Calculated properties

BaBr<sub>6</sub>Ni (R-3m); DFT-PBEsol; formation energy from the elements -1.09 eV atom⁻¹
FeSc<sub>5</sub>Se<sub>6</sub> (P-31m); rev-vdW-DF2 (remark: not the ground state; doubtful: it includes the strain energy of another functional's geometry); formation energy from the elements -1.42 eV atom⁻¹
CGaSc<sub>2</sub>Ti (P4/mmm); DFT-r2SCAN; formation energy from the elements -0.77 eV atom⁻¹
LiNa<sub>2</sub>S<sub>4</sub>Ta (P-42m); DFT-PBEsol; formation energy from the elements -1.11 eV atom⁻¹
Br<sub>2</sub>CaZn (R-3m); r²SCAN+rVV10+SOC; formation energy from the elements -1.51 eV atom⁻¹
B<sub>2</sub>CaO<sub>3</sub>S<sub>3</sub>Zr (P1); DFT-PBEsol; formation energy from the elements -2.01 eV atom⁻¹
CuLuNiZn (R3m); BEEF-vdW; formation energy from the elements -0.30 eV atom⁻¹
AsCuGeSe (R3m); r²SCAN-L (remark: doubtful: it includes the strain energy of another functional's geometry); formation energy from the elements -0.16 eV atom⁻¹